Simulation summary

formula & symmetry & case & theory & result \\
\hline
FeCo$_2$Pt$_4$Ni & P2/m & +1% biaxial strain in the (100) plane, other dimensions held & PBEsol & mean nearest-neighbor separation 2.633 angstrom; shortest Ni nearest-neighbour distance 2.635 angstrom; longest Ni bond length in the first coordination shell 2.698 angstrom \\
Hf$_2$C & P$\bar{3}$m1 & on the lattice of Ta2C & r2SCAN & mean nearest-neighbor separation 2.188 angstrom; avg. NN distance at the Hf site (3 neighbors) 2.188 angstrom \\
Na2InNiF8 & P2/m & on the lattice of Ag2InNiF8 & rev-vdW-DF2 & mean nearest-neighbor separation 2.006 angstrom; avg. NN distance at the Na site (6 neighbors) 2.368 angstrom \\
Ba$_2$Bi$_2$O$_5$ & P2$_1$/c & +1.5% uniaxial strain along [010], other dimensions held & r2SCAN & mean nearest-neighbor separation 2.222 angstrom; shortest Ba nearest-neighbour distance 2.614 angstrom; longest Ba bond length in the first coordination shell 3.207 angstrom \\